DFT results

## KFe2O4(O2) in P-1
r2SCAN+U results
distance between nearest oxygen atoms: 1.22 Å
NN Fe–O separation: 1.76 Å
NN K–O separation: 2.66 Å